Simulation summary

Formula, Space group, Case, Theory, Remark, Maximum zone-center phonon frequency (no LO-TO splitting) [cm⁻¹]
orthorhombic SrCaPt2Ga, Imm2, -, SevenNet-0 (machine-learned potential), without LO-TO splitting, 174
tetragonal BiSbOS2, P4/nmm, "+3% biaxial strain in the (001) plane, other dimensions held", SevenNet-l3i5+D3(BJ) (machine-learned potential), without LO-TO splitting, 481